Simulation summary

1. alpha-quartz SiO2 in P3221, interstitial F next to interstitial F, charge -1, spin 1/2, about C1 symmetry: HSE06 (remark: this charge is never the stable one; HSE06, which gave the structure, may spread the hole too far) net spin on all the F atoms 0.01 electrons, net spin on all the O atoms 1.00 electrons, net spin on all the Si atoms -0.01 electrons
2. amorphous Al2O3 with 7.2×10¹⁴ OH/cm², dicarbonyl(cyclopentadienyl)(ethyl)ruthenium adsorbed, 1.11 nm² surface unit cell, gas-phase pressure of 10 Pa: transition-state theory on optB88-vdW//r²SCAN+rVV10 (remark: not checked against measurements; includes a surface proton's move; one patch of a glass that a learned potential made; the slab has a lower form) log10 of the equilibrium fractional coverage by the intact molecule, ignoring reactions (250 °C) -5.3
3. fluorine impurity at the CSL Σ5 (210)[001] symmetric tilt boundary in fcc copper, 1 solute atom per 0.86 nm²: RPBE (remark: the same calculation in r2SCAN missed its lab check) segregation energy from a substitutional site in bulk Cu (negative if bound) (most stable site) -0.97 eV
4. clean (010)-oriented NiSi surface (Pnma convention, b shorter than a and c), surface Ni atom (bonded to 4 Si, and to 2 C of the adsorbate; 0.2 Å above the adsorbate-free surface's top heavy atom) beside intact adsorbed pyridine, 0.89 nm⁻² coverage: RPBE ΔSCF on r²SCAN+rVV10 geometries (remark: its lab check passed, but had no case like this; the thin slab distorts; the surface is metastable, as it has a lower form) core-level Ni 2p3/2 binding-energy shift (relative to the substrate's own line) -0.50 eV